WMoSi4 (space group Cmme)
functional: DFT (PBEsol)
softest optical mode frequency at q = 0 (negative if unstable): 126.8 cm⁻¹

BiSbSeTe2 (space group C2/m), two-dimensional structure, 2 layers thick
functional: BLYP+D3(BJ)
electron effective mass: 0.09 m0

Hf3Zr2N5 (space group R-3m), V(Hf)⁰ (site 1 of 2), 30-site supercell
functional: r2SCAN meta-GGA
electronic density of states near the Fermi level (within about 0.4 eV): 0.244 states/eV per atom

TaAsBr, V(Br)⁰ in a sheet, 36-site supercell
functional: r2SCAN meta-GGA
remark: doubtful
WF: 3.93 eV

Ge3Sb2Se3Te3 (space group Cm)
functional: SCAN
remark: doubtful: it includes the strain energy of another functional's geometry
E_f: -0.08 eV per atom

In4AlP4Sb (space group Cm), (010) face, d_slab = 8.4 Å
functional: DFT (PBE)
mean nearest-neighbour (NN) spacing: 2.513 Å
vertical distance between the film's topmost and bottommost nuclei: 7.480 Å
minimum atomic pair distance r_min: 2.333 Å

Hf5Al2C3 (space group R-3m)
functional: r2SCAN+rVV10
remark: doubtful: it includes the strain energy of another functional's geometry
E_f: -0.90 eV per atom

wolframite nickel(II) tungstate, (001) face, d_slab = 7.4 Å
functional: DFT (PBEsol)
maximum site-projected spin moment: 1.513 μ_B

CuAlH4 (space group Cmmm), (100) face, d_slab = 8.8 Å
functional: WC
WF: 4.18 eV

wurtzite indium(III) nitride, Se(N), 1 of 18 replaced
functional: DFT (PBE)
a: 3.625 Å
lattice constant c: 5.883 Å
mean dopant–neighbour distance over the 4 closest atoms: 2.605 Å
atomic volume change ΔΩ/Ω0: 4.027 %

niobium disilicide (NbSi2), film, in (0001) orientation,, approx. thickness 9 Å, V instead of the outermost Nb
functional: DFT (PBEsol)
electronic density of states near the Fermi level (within about 0.2 eV): 0.745 states/eV per atom

InGaSc2Al2N6 (space group Cm)
functional: r2SCANh
theoretical energy gap: 3.45 eV